At the r2SCAN + one-dimensional multiphonon theory with HSE06 coupling level, a v_O center in rutile tin dioxide in P4₂/mnm (μ_tot(q = +2) = 0 μB, μ_tot(q = +1) = 1 μB) (remark: from an extrapolated curve; near or past the s-wave limit, so it only shows fast capture; such values missed their lab check badly, and real capture can be far faster) shows an electron capture cross-section σn at 300 K via direct multiphonon emission, defect charge q = +2 before capture of 2e-12 cm².